Simulation summary

- Cr3MnSe8 (R-3m, no. 166), biaxial ε∥ = -3%, (0001) plane: r2SCAN-L density of states within about 0.4 eV of the Fermi level 0.492 states/eV per atom, spin polarisation near the Fermi level 66.54 %, largest spin moment on one atom 3.018 μB
- MnAg3Se4 (I-42m), no spin: DFT (PBEsol) density of states within about 0.4 eV of the Fermi level 0.659 states/eV per atom, energy relative to the ferromagnetic start 346.8 meV per Mn atom
- Al7Cu6Ni (P2/m, no. 10): r2SCAN meta-GGA (remark: doubtful) density of states within about 0.4 eV of the Fermi level 0.212 states/eV per atom
- C3Ge7Si6 (R3m, no. 160), 12 GPa: MGGAC density of states within about 0.4 eV of the Fermi level 0.098 states/eV per atom